Calculated properties

CaPtAl (010) in Pbcm, orthorhombic, 15.1 Å film by r2SCAN meta-GGA => density of states N(E) averaged over approximately EF ± 0.2 eV 0.342 states/eV per atom
Ca3Mg2Ag in P4/mmm, tetragonal by MGGAC => density of states N(E) averaged over approximately EF ± 0.2 eV 0.722 states/eV per atom
Cr2Rh3Zn (110) in P4/mmm, tetragonal, 4.2 Å film by r2SCAN meta-GGA => density of states N(E) averaged over approximately EF ± 0.2 eV 1.013 states/eV per atom, degree of spin polarisation around EF 64.31 %, largest local spin magnetic moment μ_spin 3.286 Bohr magnetons
Ti3CoPd2 in P4/mmm by HISS => density of states N(E) averaged over approximately EF ± 0.2 eV 0.347 states/eV per atom, degree of spin polarisation around EF 52.94 %, largest local spin magnetic moment μ_spin 1.610 Bohr magnetons
Fe4PtNi, (110) slab, about 8 Å thick (on the ordered crystal's own axes) by r2SCAN meta-GGA => density of states N(E) averaged over approximately EF ± 0.2 eV 0.775 states/eV per atom, degree of spin polarisation around EF -62.17 %, largest local spin magnetic moment μ_spin 3.224 Bohr magnetons
Y8ZnAl2 in C2/m, (100) surface, 8.8 Å film by MS-PBEl => density of states N(E) averaged over approximately EF ± 0.2 eV 0.956 states/eV per atom
RuGeSi (001) in P4/nmm, tetragonal, 10.7 Å film by rev-vdW-DF2 (remark: doubtful) => density of states N(E) averaged over approximately EF ± 0.2 eV 0.325 states/eV per atom
IrNiSi (110) in F-43m, cubic, 7.7 Å film by v2-sregTM => density of states N(E) averaged over approximately EF ± 0.2 eV 0.615 states/eV per atom